compound, case, method, remark, result
β-Si₃N₄ (0001) with surface densities of 6.0 nm⁻² for NH₂ and 6.0 nm⁻² for NH, "N atom (in C6H23HfN6Ti; bonded to H, Ti and Hf; donating an H bond to N) of the adsorbed product of the step Hf-N-H* + Ti(NMe2)4 → Hf-N-Ti(NMe2)3* + HNMe2 (earlier: HfCl4 binds at N-H and loses Cl as HCl, then NH3 replaces the grafted group's Cl with NH2, releasing HCl (three times)), coverage 0.67 per nm²", PBEsol ΔSCF on r²SCAN+rVV10 geometries, "its lab check passed, but had no case like this; the product may have lower forms", "N 1s core ionization energy (relative to the vacuum level of the surface with no adsorbate, calibrated using one experimental peak) 399.51 eV; E_B(N 1s) − E_B(substrate N 1s) -1.05 eV"
α-cristobalite SiO2(101) with 4.9 single silanols per nm², "N atom (in C4H14N3Zr; bonded to 2 H and Zr; accepting an H bond from O) of the adsorbed product of the step O-Zr(NMe2)3* + NH3 → O-Zr(NH2)(NMe2)2* + HNMe2 (earlier: Zr(NMe2)4 binds at O-H and loses NMe2 as HNMe2), coverage 0.61 per nm²", PBEsol ΔSCF on r²SCAN+rVV10 geometries, "its lab check passed, but had no case like this; the product may have lower forms", "N 1s core ionization energy (relative to the vacuum level of the surface with no adsorbate, calibrated using one experimental peak) 403.36 eV"